adsorbed cyclo-BBB on the (211) surface of iridium
functional: rev-vdW-DF2
remark: this method missed its lab check; some starts fell apart, so it may be short-lived
ΔE_form (ref. BH3(g) and H2(g)): -3.88 eV

molecular O2 at an interstitial site in a-Ga-Zn-O (Ga:Zn atomic ratio 1:5), next to a cavity, relaxed structure at charge 0: triplet-state O2, first O not metal-bound, second O bound to Zn at 2.46 Å, E_F = E_C, O2 gas reference
functional: HSE06
remark: a learned potential made the glass; not checked against measurements, and a related check on crystals missed; without dispersion; one site in one model
formation energy in charge state 0: 0.74 eV

SiHI2 adsorbed on the (111) face of NiSi terminated by both nickel and silicon and already bearing 2.6 silicon adatoms per square nanometer, lateral cell area: 1.16 nm²
functional: rev-vdW-DF2
remark: this method missed its lab check on clean surfaces
formation energy (gas-phase references: HI, SiH4, H2): -2.33 eV

Ni(PF3) adsorbed on Ni-terminated δ-Ni2Si(100) (axes b < a < c)
functional: r²SCAN+rVV10//rev-vdW-DF2
remark: the same calculation in rev-vdW-DF2 missed its lab check
formation energy referenced to solid Ni and gas-phase HF, PH3 and H2: -3.18 eV

CH2CHCH2 adsorbate on PtSi(011) with Si termination, indexed with axes b < a < c
functional: r²SCAN+rVV10//rev-vdW-DF2
remark: the same calculation in rev-vdW-DF2 missed its lab check
ΔE_form (ref. CH4(g) and H2(g)): 1.74 eV

F on O's site in amorphous In-Ga-Zn oxide (In:Ga:Zn = 3:1:2), mean over sites, Fermi level at the conduction band minimum, against ½F2 and ½O2
functional: HSE06 (relaxed in HSE06)
remark: a learned potential made the glass; not checked against measurements; some sites trap no further electrons; some of its traps are shallow in r2SCAN, and may ionise in a larger cell
formation energy in charge state -1: 0.60 eV

substitutional Cl at the O site in amorphous InGaZnO4, O site with d(O–Ga) = 1.92 Å and d(O–Zn) = 1.94, 1.99, 2.06 Å in the defect-free cell, ε_F at CBM, μ = ½E(Cl2) and ½E(O2)
functional: r2SCAN
remark: a learned potential made the glass; not checked against measurements; one site in one model; in a larger cell the conduction band may take its electrons
formation energy in charge state -1: 4.04 eV

CCHCHCHCCH2CH2CO* on Rh(111)
functional: RPBE//rev-vdW-DF2
remark: the same calculation in rev-vdW-DF2 missed its lab check
formation energy (gas-phase references: CH4, H2O, H2): 10.17 eV

CH2 adsorbed on Co/Si-terminated CoSi(100) precovered with 9.4 SiCl per nm², 1.17 nm² cell
functional: rev-vdW-DF2
remark: this method missed its lab check on clean surfaces; the layer rearranges into a higher form than its reference, and a lower one may exist
ΔE_form (ref. CH4(g) and H2(g)): 1.47 eV
adsorption energy penalty vs. the clean surface (positive = weaker binding): 0.63 eV

N(CH3)2* on Ru(0001)
functional: rev-vdW-DF2
remark: this method missed its lab check
formation energy (gas-phase references: CH4, NH3, H2): 0.88 eV

CH on the Si/Ti-terminated (0001) surface of Ti5Si3
functional: RPBE//rev-vdW-DF2
remark: the same calculation in rev-vdW-DF2 missed its lab check; the program warned about an electronic state
ΔE_form (ref. CH4(g) and H2(g)): 0.76 eV

Mo(NH)I3 bound to the (001) face of β-Mo2N terminated by both molybdenum and nitrogen
functional: RPBE//rev-vdW-DF2
remark: the same calculation in rev-vdW-DF2 missed its lab check; the program warned about an electronic state; some starts fell apart, so it may be short-lived
formation energy referenced to solid Mo and gas-phase HI, NH3 and H2: -3.94 eV

C2* on Si-terminated Mo3Si(110)
functional: optB88-vdW//rev-vdW-DF2
remark: the same calculation in rev-vdW-DF2 missed its lab check
ΔE_form (ref. CH4(g) and H2(g)): 3.44 eV

interstitial O in amorphous In-Ga-Zn oxide (In:Ga:Zn = 2:1:3), at a site where it rests at charge 0 as a peroxide ion, with O bonded to Zn at 1.99 Å, Zn at 2.01 Å, Zn at 2.41 Å, and O bonded to Zn at 2.05 Å, Zn at 2.18 Å, In at 2.27 Å, Fermi level at the conduction band minimum, against ½O2
functional: HSE06 (relaxed in HSE06)
remark: a learned potential made the glass; not checked against measurements, and a related check on crystals missed; one site in one model; includes a lasting rearrangement of the glass
formation energy in charge state 0: 0.85 eV
formation energy in charge state -2: -0.27 eV

Si2/C54-TiSi2(111) (Si-terminated)
functional: r²SCAN+rVV10//rev-vdW-DF2
remark: the same calculation in rev-vdW-DF2 missed its lab check
ΔE_form (ref. SiH4(g) and H2(g)): -0.13 eV

adsorbed cyclo-BBB on the (321) surface of molybdenum
functional: rev-vdW-DF2
remark: this method missed its lab check
ΔE_form (ref. BH3(g) and H2(g)): -4.54 eV